Computed values

r²SCAN+rVV10 predicts that the (101) surface of Sr2CdS3 (Pnma) has an E_surf of 0.76 J/m². HSE06 gives Li2NiO6Te (P-31c) a calculated E_gap of 3.37 eV. RPBE predicts that a (001) slab of Pd3Cu22Ag2Au9 intermetallic (C2/m) (slab: large) has an energy of oxygen adsorption with the revised Perdew–Burke–Ernzerhof (RPBE) functional of 2.82 eV, an adsorption energy of OOH calculated with the RPBE functional of 4.43 eV and a DFT-RPBE adsorption energy of atomic oxygen minus that of OOH of -1.61 eV. r2SCAN gives a (20-1)-oriented Ba16O40OsTiW6 surface (Cm) an E_surf of 0.47 J/m². r²SCAN+rVV10 predicts that Ag2SnCl6 (R-3) has a compression modulus of 20 GPa. r2SCAN predicts that yttrium rhodium copper arsenide (Y2RhCuAs2) (Pmmn) has a D_calc of 7.09 g/cm³, a formation energy with respect to competing phases of 97 meV per atom, a crystal binding energy relative to isolated atoms of 5.03 eV/atom and a total density of states (TDOS) at EF of 0.22 per eV per atom. r²SCAN+D4 gives bismuth molybdenum oxide (Bi6Mo2O15) (C2) an atomic volume of 15.5 Å³/atom. HSEsol predicts that CuMg30BSe32 (C2) has a D_calc of 3.42 g/cm³ and a formation energy with respect to competing phases of 52 meV per atom.